cubic Y2O3 (Ia-3), Al on Y's site next to Hf on Y's site, charge 0, spin 1/2, on the Y site with 6 O at a mean 2.28 Å and the Y site with 6 O at a mean 2.28 Å, about C1 symmetry, nucleus: Y with 6 O at 2.24 to 2.52 Å, with the most spin
functional: HSE06 hybrid DFT
remark: hardly checked against measurements for such a metal; the orbital term is left out, and may be large; the isotropic part lacks core polarization
isotropic HFCC of ⁸⁹Y: -60.6 MHz
⁸⁹Y uniaxial hyperfine constant (A∥ − a_iso)/2: -2.10 MHz